{"formula": "hafnium oxide HfO2", "sg": "Pca21, no. 29", "case": "H at an interstitial site, total magnetic moment 1 μB for q = 0 and 0 μB for q = -1, metastable configuration at q = 0", "xc": "DD-r²SCAN", "remark": "one charge is never the lowest (negative U); such values missed their lab check", "full width at half maximum of the emission band at 0 K for electron capture at charge 0 [eV]": 0.68, "PL FWHM (0 K, hole capture, initial charge -1) [eV]": 0.55}